Simulation summary

Crystal & Symmetry & Case & Method & net magnetization [μ_B/atom] & observed \\
\hline
Nb$_{2}$VS$_{4}$Te$_{2}$ & P3m1 & - & rev-vdW-DF2 & 0.1 & - \\
Ba$_{3}$Gd$_{2}$Se$_{6}$ & I4/mmm & - & DD-PBE0 & 1.3 & - \\
FeGaI$_{6}$ & Cm & under 2 GPa & rev-vdW-DF2 & 0.6 & - \\
TiCo2Sn & P4/mmm & +1% biaxial strain in the (001) plane, other dimensions held & mBEEF & 0.5 & unstrained TiCo2Sn (L2_1 Heusler, Fm-3m): saturation moment per atom 0.5 μB \\